Within HSEsol, Be2B2O5 (Imm2) is found to have a theoretical band gap of 7.5 eV.